First-principles data

With r2SCAN on HSE06 geometries, we obtain for Sn substituting for Si adjacent to Sn substituting for Si (Sn_{Si}–Sn_{Si}) in alpha-quartz silicon(IV) oxide (q = -1, S = 1/2, approximately C1 symmetry) (remark: a lower, rearranged state exists) a net spin on all the O atoms of 0.61 electrons, a net spin on all the Si atoms of 0.01 electrons and a net spin on all the Sn atoms of 0.37 electrons.
With r2SCAN on HSE06 geometries, we obtain for W substituting for Zr (W_{Zr}) in monoclinic zirconium oxide (q = -1, S = 3/2, approximately C1 symmetry) a net spin on all the O atoms of 0.63 electrons, a net spin on all the W atoms of 2.16 electrons and a net spin on all the Zr atoms of 0.21 electrons.
With DD-PBE0 on HSE06 geometries, we obtain for Zn substituting for Sn adjacent to Ta substituting for Sn (Zn_{Sn}–Ta_{Sn}) in rutile tin(IV) oxide (charge state +1, total spin 1, approximate point group C1) a net spin on all the O atoms of 2.03 electrons, a net spin on all the Sn atoms of -0.03 electrons, a net spin on all the Ta atoms of 0.00 electrons and a net spin on all the Zn atoms of 0.00 electrons.
Calculations on P substituting for Si (P_{Si}) in zircon (ZrSiO4) (q = -2, S = 1/2, approximately C1 symmetry) with DD-PBE0 on HSE06 geometries (remark: this charge is never the stable one) yield a net spin on all the O atoms of 0.37 electrons, a net spin on all the P atoms of 0.49 electrons, a net spin on all the Si atoms of 0.04 electrons and a net spin on all the Zr atoms of 0.09 electrons.